polar orthorhombic (Pca21) HfO2 with Sc on 12.5% of the cation sites and Ta on 12.5% of the cation sites, stress-free, one Hf24Sc4Ta4O64 SQS, homogeneous ferroelectric reversal, oxygen shifting across the cation planes via the Pbcm phase by DFT (r2SCAN) (remark: the same calculation in r2SCAN+rVV10 missed its lab check; real films switch at far lower fields) → intrinsic coercive field from the path's steepest slope (forward) 19.6 MV/cm, intrinsic coercive field from the path's steepest slope (backward) 18.5 MV/cm
vacancy-compensated Ca-doped Pca2₁ Hf0.5Zr0.5O2, Ca on 3.12% of cation sites and vacancies on 1.56% of O sites, ε = -2% (biaxial), (111) film, Zr16Hf15CaO63 SQS supercell, uniform P reversal along the tetragonal-mediated path by DFT-LDA (remark: the same calculation in r2SCAN+rVV10 missed its lab check; the tetragonal structure is distorted; real films switch at far lower fields) → intrinsic coercive field from the path's steepest slope (forward) 9.1 MV/cm, intrinsic coercive field from the path's steepest slope (backward) 7.5 MV/cm
polar orthorhombic (Pca21) Hf0.5Zr0.5O2 with Sc on 6.25% of the cation sites and compensating vacancies on 1.56% of the O sites, (111) film at +2% biaxial strain, one quasi-random Hf15Zr15Sc2O63 cell, uniform polarization reversal through the tetragonal structure by r2SCAN+rVV10 (remark: this method missed its lab check; real films switch at far lower fields) → intrinsic coercive field from the path's steepest slope (forward) 8.3 MV/cm, intrinsic coercive field from the path's steepest slope (backward) 8.3 MV/cm
vacancy-compensated Al-doped Pca2₁ HfO2, Al on 6.25% of cation sites and vacancies on 1.56% of O sites, (001) film with εxx = εyy = -3% in the film plane, one Hf30Al2O63 SQS supercell, homogeneous reversal, former spacer layers carrying the polarization afterwards and former polar layers acting as spacers by DFT (PBEsol) (remark: the same calculation in r2SCAN+rVV10 missed its lab check; real films switch at far lower fields) → intrinsic coercive field from the path's steepest slope (forward) 12.9 MV/cm, intrinsic coercive field from the path's steepest slope (backward) 10.0 MV/cm
GaN (wurtzite), Lu content 16.7% of cation sites, Ga40Lu8N48 SQS (one configuration), (0001) film strained biaxially by -1%, homogeneous +P to -P or reverse switching through the layered hexagonal structure by DFT (r2SCAN) (remark: the same calculation in r2SCAN+rVV10 missed its lab check; real films switch at far lower fields) → intrinsic coercive field from the path's steepest slope (forward) 39.0 MV/cm, intrinsic coercive field from the path's steepest slope (backward) 39.3 MV/cm
polar orthorhombic (Pca21) ZrO2 with In on 3.12% of the cation sites and Nb on 3.12% of the cation sites, σ = 0, Zr30InNbO64 SQS (one configuration), homogeneous P reversal through P4_2/nmc by DFT-LDA (remark: the same calculation in r2SCAN+rVV10 missed its lab check; real films switch at far lower fields) → intrinsic coercive field from the path's steepest slope (forward) 10.7 MV/cm, intrinsic coercive field from the path's steepest slope (backward) 10.9 MV/cm
polar orthorhombic (Pca21) Hf0.5Zr0.5O2 with Y on 6.25% of the cation sites and compensating vacancies on 1.56% of the O sites, (001) film at +1% biaxial strain, one quasi-random Hf15Zr15Y2O63 cell, uniform polarization reversal with the polar and spacer layers swapping roles by DFT-LDA (remark: the same calculation in r2SCAN+rVV10 missed its lab check; real films switch at far lower fields) → intrinsic coercive field from the path's steepest slope (forward) 16.5 MV/cm, intrinsic coercive field from the path's steepest slope (backward) 21.0 MV/cm
calcium- and zirconium-codoped wurtzite AlN, with 12.5% and 12.5% of cation sites occupied, respectively, σ = 0, Al36Ca6Zr6N48 SQS (one configuration), homogeneous P reversal, wurtzite → h-BN-like → inverted wurtzite by DFT-LDA (remark: the same calculation in r2SCAN+rVV10 missed its lab check; real films switch at far lower fields) → intrinsic coercive field from the path's steepest slope (forward) 17.1 MV/cm, intrinsic coercive field from the path's steepest slope (backward) 15.7 MV/cm
polar orthorhombic (Pca21) Hf0.5Zr0.5O2 with Mg on 3.12% of the cation sites and compensating vacancies on 1.56% of the O sites, (001) film at +2% biaxial strain, one quasi-random Zr16Hf15MgO63 cell, uniform polarization reversal with the polar and spacer layers swapping roles by DFT (PBEsol) (remark: the same calculation in r2SCAN+rVV10 missed its lab check; real films switch at far lower fields) → intrinsic coercive field from the path's steepest slope (forward) 35.6 MV/cm, intrinsic coercive field from the path's steepest slope (backward) 25.4 MV/cm
vacancy-compensated Er-doped Pca2₁ HfO2, Er on 6.25% of cation sites and vacancies on 1.56% of O sites, σ = 0, Hf30Er2O63 SQS (one configuration), homogeneous P reversal through P4_2/nmc by DFT (r2SCAN) (remark: the same calculation in r2SCAN+rVV10 missed its lab check; the tetragonal structure is distorted; real films switch at far lower fields) → intrinsic coercive field from the path's steepest slope (forward) 16.2 MV/cm, intrinsic coercive field from the path's steepest slope (backward) 13.0 MV/cm
polar orthorhombic (Pca21) Hf0.5Zr0.5O2 with Al on 3.12% of the cation sites and F on 1.56% of the anion sites, stress-free, one quasi-random Zr16Hf15AlO63F cell, uniform polarization reversal through the tetragonal structure by r2SCAN+rVV10 (remark: this method missed its lab check; real films switch at far lower fields) → intrinsic coercive field from the path's steepest slope (forward) 13.3 MV/cm, intrinsic coercive field from the path's steepest slope (backward) 15.7 MV/cm
Hf0.5Zr0.5O2 (polar orthorhombic, Pca2_1) co-doped with Al on 6.25% and Si on 3.12% of cation sites, with charge-compensating vacancies on 1.56% of the O sublattice, mechanically free, single SQS configuration Zr15Hf14Al2SiO63, uniform polarization flip, spacer layers turn polar and polar layers turn into spacers by r2SCAN+rVV10 (remark: this method missed its lab check; the polar phase is strongly distorted; real films switch at far lower fields) → intrinsic coercive field from the path's steepest slope (forward) 7.4 MV/cm, intrinsic coercive field from the path's steepest slope (backward) 4.1 MV/cm
polar orthorhombic (Pca21) Hf0.5Zr0.5O2 with Bi on 12.5% of the cation sites and compensating vacancies on 3.12% of the O sites, stress-free, one quasi-random Hf14Zr14Bi4O62 cell, uniform polarization reversal through the tetragonal structure by DFT-LDA (remark: the same calculation in r2SCAN+rVV10 missed its lab check; real films switch at far lower fields) → intrinsic coercive field from the path's steepest slope (forward) 9.2 MV/cm, intrinsic coercive field from the path's steepest slope (backward) 6.8 MV/cm
AlN (wurtzite), B content 16.7% of cation sites, Al40B8N48 SQS (one configuration), (0001) film strained biaxially by -1%, homogeneous +P to -P or reverse switching through the layered hexagonal structure by DFT (PBEsol) (remark: the same calculation in r2SCAN+rVV10 missed its lab check; real films switch at far lower fields) → intrinsic coercive field from the path's steepest slope (forward) 40.0 MV/cm, intrinsic coercive field from the path's steepest slope (backward) 39.5 MV/cm
wurtzite AlN with Zn on 16.7% of the cation sites and Ta on 8.33% of the cation sites, stress-free, one quasi-random Al36Zn8Ta4N48 cell, uniform polarization reversal through the layered hexagonal structure by DFT-LDA (remark: the same calculation in r2SCAN+rVV10 missed its lab check; real films switch at far lower fields) → intrinsic coercive field from the path's steepest slope (forward) 22.4 MV/cm, intrinsic coercive field from the path's steepest slope (backward) 22.1 MV/cm
Hf0.5Zr0.5O2 in space group Pca2₁ (No. 29), (111) film with εxx = εyy = -3% in the film plane, one Hf16Zr16O64 SQS supercell, homogeneous reversal, former spacer layers carrying the polarization afterwards and former polar layers acting as spacers by r2SCAN+rVV10 (remark: this method missed its lab check; real films switch at far lower fields) → intrinsic coercive field from the path's steepest slope (forward) 10.4 MV/cm, intrinsic coercive field from the path's steepest slope (backward) 10.9 MV/cm
wurtzite AlN with La on 16.7% of the cation sites, stress-free, one quasi-random Al40La8N48 cell, uniform polarization reversal through the layered hexagonal structure by DFT (PBEsol) (remark: the same calculation in r2SCAN+rVV10 missed its lab check; real films switch at far lower fields) → intrinsic coercive field from the path's steepest slope (forward) 34.6 MV/cm, intrinsic coercive field from the path's steepest slope (backward) 31.4 MV/cm
vacancy-compensated Sc-doped Pca2₁ ZrO2, Sc on 6.25% of cation sites and vacancies on 1.56% of O sites, (111) film with εxx = εyy = -1% in the film plane, one Zr30Sc2O63 SQS supercell, homogeneous reversal, former spacer layers carrying the polarization afterwards and former polar layers acting as spacers by DFT (PBEsol) (remark: the same calculation in r2SCAN+rVV10 missed its lab check; real films switch at far lower fields) → intrinsic coercive field from the path's steepest slope (forward) 8.4 MV/cm, intrinsic coercive field from the path's steepest slope (backward) 6.9 MV/cm
vacancy-compensated Er-doped Pca2₁ ZrO2, Er on 6.25% of cation sites and vacancies on 1.56% of O sites, σ = 0, Zr30Er2O63 SQS (one configuration), homogeneous P reversal through P4_2/nmc by DFT (r2SCAN) (remark: the same calculation in r2SCAN+rVV10 missed its lab check; real films switch at far lower fields) → intrinsic coercive field from the path's steepest slope (forward) 7.5 MV/cm, intrinsic coercive field from the path's steepest slope (backward) 6.0 MV/cm
vacancy-compensated Co-doped Pca2₁ Hf0.5Zr0.5O2, Co on 6.25% of cation sites and vacancies on 3.12% of O sites, mechanically free, single SQS configuration Hf15Zr15Co2O62, uniform polarization flip, spacer layers turn polar and polar layers turn into spacers by DFT (r2SCAN) (remark: the same calculation in r2SCAN+rVV10 missed its lab check; real films switch at far lower fields) → intrinsic coercive field from the path's steepest slope (forward) 10.0 MV/cm, intrinsic coercive field from the path's steepest slope (backward) 4.9 MV/cm
vacancy-compensated Cd-doped Pca2₁ Hf0.5Zr0.5O2, Cd on 6.25% of cation sites and vacancies on 3.12% of O sites, σ = 0, Hf15Zr15Cd2O62 SQS (one configuration), homogeneous P reversal through P4_2/nmc by DFT-LDA (remark: the same calculation in r2SCAN+rVV10 missed its lab check; real films switch at far lower fields) → intrinsic coercive field from the path's steepest slope (forward) 9.2 MV/cm, intrinsic coercive field from the path's steepest slope (backward) 5.1 MV/cm
polar orthorhombic HfO2 (space group 29) with a cation-site Ti fraction of 6.25%, (111) film with εxx = εyy = +3% in the film plane, one Hf30Ti2O64 SQS supercell, homogeneous reversal, former spacer layers carrying the polarization afterwards and former polar layers acting as spacers by r2SCAN+rVV10 (remark: this method missed its lab check; real films switch at far lower fields) → intrinsic coercive field from the path's steepest slope (forward) 8.0 MV/cm, intrinsic coercive field from the path's steepest slope (backward) 8.3 MV/cm
vacancy-compensated Ca-doped Pca2₁ HfO2, Ca on 6.25% of cation sites and vacancies on 3.12% of O sites, stress-free, one Hf30Ca2O62 SQS, homogeneous ferroelectric reversal, oxygen shifting across the cation planes via the Pbcm phase by DFT (PBEsol) (remark: the same calculation in r2SCAN+rVV10 missed its lab check; real films switch at far lower fields) → intrinsic coercive field from the path's steepest slope (forward) 19.4 MV/cm, intrinsic coercive field from the path's steepest slope (backward) 19.4 MV/cm
polar orthorhombic ZrO2 (space group 29) with a cation-site Sn fraction of 6.25%, σ = 0, Zr30Sn2O64 SQS (one configuration), homogeneous P reversal through P4_2/nmc by DFT-LDA (remark: the same calculation in r2SCAN+rVV10 missed its lab check; real films switch at far lower fields) → intrinsic coercive field from the path's steepest slope (forward) 10.2 MV/cm, intrinsic coercive field from the path's steepest slope (backward) 10.6 MV/cm